| formula | space group | method | computed offset of the lowest direct gap above the band gap from the TASK meta-GGA [eV] |
|---|---|---|---|
| Rb2Sn2O3 | I213 | TASK | 0.03 |